Compound, Symmetry, System, lab value, Method, Result
tetragonal rubidium nickel fluoride (RbNiF₄), #127, -, -, r2SCAN+U, density 4.33 g cm⁻³; energy relative to competing phases 52 meV atom⁻¹
tetragonal molybdenum copper silicide (MoCuSi₂), #129, -, -, r²SCAN, density 6.71 g cm⁻³; E_coh 4.94 eV/atom; total density of states (TDOS) at E_F 0.41 per eV per atom
KAuO2, Pmmm, -, density = 7.06 g/cm³ (X-ray powder diffraction), PBE, density 6.56 g cm⁻³; energy relative to competing phases 29 meV atom⁻¹; E_coh 3.34 eV/atom
CaPtBe, P63/mmc, no spin, -, r²SCAN, density 7.21 g cm⁻³; E_coh 4.60 eV/atom; total density of states (TDOS) at E_F 0.34 per eV per atom
monoclinic potassium manganese oxide (KMn₃O₆), #11, -, -, r²SCAN, density 3.47 g cm⁻³; energy relative to competing phases 76 meV atom⁻¹; E_coh 4.77 eV/atom
orthorhombic C₂MgN₂Pt, #38, -, -, r²SCAN, density 5.17 g cm⁻³; energy relative to competing phases 264 meV atom⁻¹; E_coh 5.61 eV/atom; total density of states (TDOS) at E_F 0.06 per eV per atom
Li3Ni4Al3O10, P2/m, -, -, r2SCAN+U, density 4.83 g cm⁻³; energy relative to competing phases 13 meV atom⁻¹
AuOCl, Pmmn, -, -, optB86b-vdW, density 7.06 g cm⁻³; energy relative to competing phases 234 meV atom⁻¹
Y2Te3, Pnma, -, -, r2SCAN+rVV10, density 6.16 g cm⁻³; energy relative to competing phases 30 meV atom⁻¹; E_coh 4.89 eV/atom
tetragonal thallium palladium fluoride (Tl₅Pd₂F₁₃), #139, -, -, r²SCAN, density 7.99 g cm⁻³; energy relative to competing phases 20 meV atom⁻¹; E_coh 3.33 eV/atom
triclinic potassium cobalt iron oxide (KCoFeO₄), #1, -, -, r2SCAN+U, density 3.61 g cm⁻³
orthorhombic lanthanum beryllium nickel oxide (La₂BeNiO₅), #74, -, -, r2SCAN+U, density 6.54 g cm⁻³